[HSE06-D3(BJ)//r2SCAN+rVV10] m-HfO2(-111) with surface hydroxyls present as bridging OH (2.3 nm⁻²) and terminal OH (2.3 nm⁻²), reaction MoO2Cl2 → MoO2Cl* + Cl* at a full inhibitor layer of butanethiol (bound by BuSH + OH* → C4H9S* + H2O; 3.8 per nm²), A = 1.31 nm² per cell (remark: not checked against measurements; in the adsorbed product the ligand only bridges to the surface): reaction energy to the adsorbed products, relative to the separated reactants = -1.45 eV